Simulation summary

| formula | space group | theory | result |
|---|---|---|---|
| plutonium antimonide (PuSb) | #123 | r²SCAN+rVV10 | electrons per atom (filled shells, Pu 6d) 2.3; electrons per atom (filled shells, Pu 5f) 5.4; band centre from the Fermi level (filled shells, Pu 5f) -1.06 eV; electrons per atom (filled shells, Sb 5s) 1.4; band centre from the Fermi level (filled shells, Sb 5s) -9.22 eV; electrons per atom (filled shells, Sb 5p) 3.3 |
| thallium plutonium tin chloride (TlPuSn2Cl8) | #2 | r²SCAN+U | electrons per atom (filled shells, Tl 6s) 2.0; band centre from the valence band top (filled shells, Tl 6s) -3.54 eV; electrons per atom (filled shells, Tl 6p) 0.7; electrons per atom (filled shells, Pu 6d) 1.7; electrons per atom (filled shells, Pu 5f) 5.2; band centre from the valence band top (filled shells, Pu 5f) -0.57 eV |
| barium titanium sulfide (BaTiS3) | #62 | r²SCAN | electrons per atom (filled shells, Ba 5p) 6.0; band centre from the valence band top (filled shells, Ba 5p) -12.19 eV; electrons per atom (filled shells, Ti 3d) 2.6; electrons per atom (filled shells, S 3p) 4.9; band centre from the valence band top (filled shells, S 3p) -2.39 eV |
| neptunium gold silicide (NpAu2Si2) | #139 | r²SCAN | electrons per atom (filled shells, Si 3p) 3.0; band centre from the Fermi level (filled shells, Si 3p) -4.12 eV |
| double perovskite Y2CoRuO6 | - | r²SCAN+U | electrons per atom (filled shells, O 2p) 5.0; band centre from the valence band top (filled shells, O 2p) -4.15 eV |
| Ni-Pt-Sn compound Ni8Pt2Sn | #12 | r²SCAN | electrons per atom (filled shells, Sn 5p) 3.1; band centre from the Fermi level (filled shells, Sn 5p) -4.65 eV |
| beta-FeP4 | #15 | r²SCAN | electrons per atom (filled shells, Fe 3d) 7.1; band centre from the valence band top (filled shells, Fe 3d) -1.70 eV; electrons per atom (filled shells, P 3p) 3.4; band centre from the valence band top (filled shells, P 3p) -4.68 eV |
| PbAs2O6 | P63/mcm | r²SCAN | electrons per atom (filled shells, Pb 6s) 1.9; band centre from the valence band top (filled shells, Pb 6s) -5.13 eV; electrons per atom (filled shells, Pb 6p) 0.8; band centre from the valence band top (filled shells, Pb 6p) -3.78 eV; electrons per atom (filled shells, As 4s) 0.7; band centre from the valence band top (filled shells, As 4s) -10.25 eV |
| RaSrZrSnO6 | #216 | r²SCAN | electrons per atom (filled shells, Zr 4d) 1.9; band centre from the valence band top (filled shells, Zr 4d) -2.77 eV; electrons per atom (filled shells, Sn 5s) 0.6; band centre from the valence band top (filled shells, Sn 5s) -6.16 eV; electrons per atom (filled shells, Sn 5p) 0.9; band centre from the valence band top (filled shells, Sn 5p) -3.65 eV |
| Ti-Ag-Zn compound Ti5AgZn4 | #123 | r²SCAN | electrons per atom (filled shells, Ti 3d) 3.1; band centre from the Fermi level (filled shells, Ti 3d) -1.40 eV; electrons per atom (filled shells, Ag 4d) 9.7; band centre from the Fermi level (filled shells, Ag 4d) -5.32 eV; electrons per atom (filled shells, Zn 3d) 9.9; band centre from the Fermi level (filled shells, Zn 3d) -7.19 eV |
| Tl2SnTeSe | #11 | r²SCAN+rVV10 | electrons per atom (filled shells, Te 5s) 1.8; band centre from the Fermi level (filled shells, Te 5s) -11.81 eV; electrons per atom (filled shells, Te 5p) 4.3; band centre from the Fermi level (filled shells, Te 5p) -3.14 eV; electrons per atom (filled shells, Se 4p) 4.5; band centre from the Fermi level (filled shells, Se 4p) -3.38 eV |
| ordered Hf0.5Zr0.5Pd2Ga | #187 | r²SCAN | electrons per atom (filled shells, Hf 5d) 2.7; band centre from the Fermi level (filled shells, Hf 5d) -2.65 eV; electrons per atom (filled shells, Zr 4d) 2.8; band centre from the Fermi level (filled shells, Zr 4d) -2.42 eV; electrons per atom (filled shells, Pd 4d) 9.2; band centre from the Fermi level (filled shells, Pd 4d) -3.78 eV |
| Tl6ReCl12 | R-3 | r²SCAN+rVV10 | electrons per atom (filled shells, Tl 6s) 1.8; band centre from the Fermi level (filled shells, Tl 6s) -3.43 eV; electrons per atom (filled shells, Tl 6p) 0.9; electrons per atom (filled shells, Re 5d) 4.9; band centre from the Fermi level (filled shells, Re 5d) -3.80 eV; electrons per atom (filled shells, Cl 3p) 5.3 |
| AgCuSnTe3 | P21/m | r²SCAN+rVV10 | electrons per atom (filled shells, Ag 4d) 9.8; band centre from the Fermi level (filled shells, Ag 4d) -4.59 eV; electrons per atom (filled shells, Cu 3d) 9.7; band centre from the Fermi level (filled shells, Cu 3d) -2.95 eV; electrons per atom (filled shells, Sn 5s) 1.7; band centre from the Fermi level (filled shells, Sn 5s) -6.49 eV |
| KAlWO5 | C2/c | r²SCAN | electrons per atom (filled shells, K 3p) 5.9; band centre from the valence band top (filled shells, K 3p) -10.42 eV; electrons per atom (filled shells, Al 3p) 0.6; band centre from the valence band top (filled shells, Al 3p) -3.18 eV; electrons per atom (filled shells, W 5d) 3.0; band centre from the valence band top (filled shells, W 5d) -4.16 eV |
| LaZrGa | P4/nmm | r²SCAN | electrons per atom (filled shells, La 5d) 2.2; band centre from the Fermi level (filled shells, La 5d) -1.26 eV; electrons per atom (filled shells, La 4f) 0.1; band centre from the Fermi level (filled shells, La 4f) -0.88 eV; electrons per atom (filled shells, Zr 4d) 3.0; band centre from the Fermi level (filled shells, Zr 4d) -1.27 eV |
| C7H6O2 | #14 | r²SCAN+rVV10 | electrons per atom (filled shells, C 2p) 2.7; band centre from the valence band top (filled shells, C 2p) -4.77 eV; electrons per atom (filled shells, H 1s) 0.7; band centre from the valence band top (filled shells, H 1s) -5.90 eV; electrons per atom (filled shells, O 2p) 4.6; band centre from the valence band top (filled shells, O 2p) -4.16 eV |
| Sc-Zr-Pd compound ScZr2Pd3 | #123 | r²SCAN | electrons per atom (filled shells, Sc 3d) 1.7; band centre from the Fermi level (filled shells, Sc 3d) -2.49 eV; electrons per atom (filled shells, Zr 4d) 2.9; band centre from the Fermi level (filled shells, Zr 4d) -2.35 eV; electrons per atom (filled shells, Pd 4d) 9.2; band centre from the Fermi level (filled shells, Pd 4d) -3.79 eV |
| V-Mo-Mn compound V5MoMn4 | #123 | r²SCAN | electrons per atom (filled shells, V 3d) 3.9; band centre from the Fermi level (filled shells, V 3d) -1.89 eV; electrons per atom (filled shells, Mo 4d) 5.4; band centre from the Fermi level (filled shells, Mo 4d) -2.43 eV; electrons per atom (filled shells, Mn 3d) 5.8; band centre from the Fermi level (filled shells, Mn 3d) -2.44 eV |
| Fe3Ir4 | I4/mmm | r²SCAN | electrons per atom (filled shells, Fe 3d) 6.6; band centre from the Fermi level (filled shells, Fe 3d) -3.25 eV; electrons per atom (filled shells, Ir 5d) 8.0; band centre from the Fermi level (filled shells, Ir 5d) -3.51 eV |
| Mg-Zn-In compound Mg5Zn2In | #140 | r²SCAN | electrons per atom (filled shells, Zn 3d) 10; band centre from the Fermi level (filled shells, Zn 3d) -7.70 eV; electrons per atom (filled shells, In 5s) 1.7; band centre from the Fermi level (filled shells, In 5s) -5.90 eV; electrons per atom (filled shells, In 5p) 3.8; band centre from the Fermi level (filled shells, In 5p) -2.50 eV |
| CoRhGa2 | Fm-3m | r²SCAN | electrons per atom (filled shells, Co 3d) 7.9; band centre from the Fermi level (filled shells, Co 3d) -1.93 eV; electrons per atom (filled shells, Rh 4d) 8.4; band centre from the Fermi level (filled shells, Rh 4d) -3.10 eV; electrons per atom (filled shells, Ga 4s) 1.0; band centre from the Fermi level (filled shells, Ga 4s) -7.97 eV |
| potassium silver phosphide (K5AgP2) | #194 | r²SCAN+rVV10 | electrons per atom (filled shells, K 3p) 6.0; band centre from the valence band top (filled shells, K 3p) -14.81 eV; electrons per atom (filled shells, Ag 4d) 9.8; band centre from the valence band top (filled shells, Ag 4d) -4.28 eV; electrons per atom (filled shells, P 3p) 4.7; band centre from the valence band top (filled shells, P 3p) -0.84 eV |
| Ni2Mn3Fe(PO4)6 | #1 | r²SCAN+U | electrons per atom (filled shells, Ni 3d) 8.2; band centre from the valence band top (filled shells, Ni 3d) -3.63 eV; electrons per atom (filled shells, Mn 3d) 4.8; band centre from the valence band top (filled shells, Mn 3d) -4.76 eV; electrons per atom (filled shells, Fe 3d) 5.6; band centre from the valence band top (filled shells, Fe 3d) -6.44 eV |
| cesium actinium selenide (CsAcSe2) | #166 | r²SCAN+rVV10 | electrons per atom (filled shells, Cs 5p) 6.0; band centre from the valence band top (filled shells, Cs 5p) -7.64 eV; electrons per atom (filled shells, Ac 6d) 1.7; electrons per atom (filled shells, Ac 5f) 0.4; band centre from the valence band top (filled shells, Ac 5f) -1.73 eV; electrons per atom (filled shells, Se 4p) 4.8 |
| radium actinium silver telluride (RaAcAgTe3) | #63 | r²SCAN+rVV10 | electrons per atom (filled shells, Ag 4d) 9.9; band centre from the valence band top (filled shells, Ag 4d) -3.81 eV; electrons per atom (filled shells, Ac 6d) 2.0; electrons per atom (filled shells, Ac 5f) 0.5; band centre from the valence band top (filled shells, Ac 5f) -2.34 eV; electrons per atom (filled shells, Te 5s) 1.7 |
| BiCoRhO6 | P312 | r²SCAN+U | electrons per atom (filled shells, Bi 6s) 1.5; band centre from the Fermi level (filled shells, Bi 6s) -9.06 eV; electrons per atom (filled shells, Bi 6p) 1.1; band centre from the Fermi level (filled shells, Bi 6p) -5.03 eV; electrons per atom (filled shells, Co 3d) 7.1; band centre from the Fermi level (filled shells, Co 3d) -2.79 eV |
| HfFe4B4 | P42/nmc | r²SCAN | electrons per atom (filled shells, Hf 5d) 2.8; band centre from the Fermi level (filled shells, Hf 5d) -3.23 eV; electrons per atom (filled shells, Fe 3d) 6.9; band centre from the Fermi level (filled shells, Fe 3d) -2.16 eV; electrons per atom (filled shells, B 2p) 2.6; band centre from the Fermi level (filled shells, B 2p) -4.54 eV |
| AlSCl | #12 | r²SCAN+rVV10 | electrons per atom (filled shells, Al 3p) 1.5; electrons per atom (filled shells, S 3p) 4.7; band centre from the valence band top (filled shells, S 3p) -1.94 eV; electrons per atom (filled shells, Cl 3p) 5.4; band centre from the valence band top (filled shells, Cl 3p) -1.79 eV |
| iron aluminum fluoride (FeAlF6) | #148 | r²SCAN+U | electrons per atom (filled shells, Fe 3d) 5.5; band centre from the valence band top (filled shells, Fe 3d) -4.73 eV; electrons per atom (filled shells, Al 3p) 0.5; band centre from the valence band top (filled shells, Al 3p) -3.20 eV; electrons per atom (filled shells, F 2p) 5.7; band centre from the valence band top (filled shells, F 2p) -1.89 eV |
| La-Mg-Pd-Al compound La2MgPd3Al4 | #115 | r²SCAN | electrons per atom (filled shells, Al 3p) 2.2; band centre from the Fermi level (filled shells, Al 3p) -2.29 eV |
| NiScPa2S5 | Cmc21 | r²SCAN | electrons per atom (filled shells, Ni 3d) 8.8; band centre from the Fermi level (filled shells, Ni 3d) -2.36 eV; electrons per atom (filled shells, Sc 3d) 1.8; electrons per atom (filled shells, Pa 6d) 2.6; electrons per atom (filled shells, Pa 5f) 1.9; band centre from the Fermi level (filled shells, Pa 5f) -1.67 eV |